Formula, Symmetry, System, Functional, Average volume per atom [Å3/atom]
AlB5N6, P3m1, +2% uniaxial strain along [1-100], GFN1-xTB (tight binding), 6.9